Crystal; Space group; Case; Theory; Workfunction [eV]
Al3 Hf3 Ir2 Rh1; P6̄2m, #189; (101̄0) surface, d_slab = 18.6 Å; LDA; 3.99
Au5 Ti3; P4/mmm, #123; (110) surface, d_slab = 4.8 Å; HSE06; 4.40
As1 Cu1 Zr4; P4/mcc, #124; (101) surface, d_slab = 8.3 Å; r2SCAN+SOC; 3.53
In2 Ni1 Y1; Cmcm, #63; (001) surface, d_slab = 14.5 Å; LDA; 4.31
In2 Mg6 N1; Fm3̄m, #225; (111) surface, d_slab = 5.1 Å; PBEsol; 3.95
Ag2 Al1 Te3; Cc, #9; (010) surface, d_slab = 19.9 Å; PBEsol; 5.34
CsCl-type AlY; -; (110) surface, d_slab = 15.1 Å; r2SCAN; 3.38
Al2 Fe1 Rh3; P4/mmm, #123; (101) surface, d_slab = 11.2 Å; N12; 3.89
K2PtAs2; Cmcm; (100) surface, 9.5 Å film; HISS; 3.12
ordered InP₀.₅As₀.₅; P6̄m2, #187; (112̄0) surface, d_slab = 7.7 Å; MS-B86bl; 5.33
Ba1 Cu1 Ga2 Pd1; P4/nmm, #129; (110) surface, d_slab = 6.5 Å; r2SCAN; 3.04
In4 Mg1 Sr5; -; (110)-oriented film, thickness ~9 Å, Hg replacing the outermost In atoms; LDA; 3.04